First-principles data

crystal  space group  case  method  result
BaFe2HfO6  R3  +2% biaxial strain parallel to (10-10)  PBE  largest spin moment on one atom 3.749 μB; energy relative to the unstrained cell 4.720 meV/atom; mean in-plane stress, positive in tension 2.782 GPa
DyTaO4  P2/c  +2% biaxial strain in the (010) plane  revTPSS  largest spin moment on one atom 4.681 μB
Mg2NiCu  P63mc  -  PBE  largest spin moment on one atom 0.000 μB
Rb2VFeF8  P2/c  -  r2SCAN  largest spin moment on one atom 4.250 μB